formula  symmetry  system  functional  remark  surface energy σ [J/m²]
SrCo2N2(100) surface  No. 140  6.0-Å-thick slab  PBEsol  -  2.05
Hf2Pt2AlSb(110) surface  No. 122  6.6-Å-thick slab  HISS+SOC  doubtful: it includes the strain energy of another functional's geometry  2.04
Mg2InN(11-20) surface  No. 166  6.4-Å-thick slab  r2SCAN  -  1.17
Pb4GeTe5(110) surface  No. 79  14.2-Å-thick slab  AM05  doubtful: it includes the strain energy of another functional's geometry  0.28
Ca2GeS4(001) surface  No. 70  11.3-Å-thick slab  rMS-RPBEl  doubtful: it includes the strain energy of another functional's geometry  0.28
MgBeSn2As4(100) surface  No. 82  14.4-Å-thick slab  HSE06  -  0.79
Y6In2C(111) surface  No. 225  11.2-Å-thick slab  HISS  doubtful: it includes the strain energy of another functional's geometry  1.00
CsTiO6I(11-20) surface  No. 149  10.4-Å-thick slab  r2SCAN  -  0.58
Mo3InS3  P63/m  (0001) surface, 8.8 Å film  r²SCAN+SOC  doubtful: it includes the strain energy of another functional's geometry  0.96
AgCuO2(010) surface  No. 14  8.2-Å-thick slab  r²SCAN+D4+SOC  doubtful: it includes the strain energy of another functional's geometry  1.49
BaPt(11-20) surface  No. 194  10.0-Å-thick slab  r2SCAN  -  0.69
CaMgAuAl(001) surface  No. 12  7.6-Å-thick slab  HSE12s  doubtful: it includes the strain energy of another functional's geometry  0.91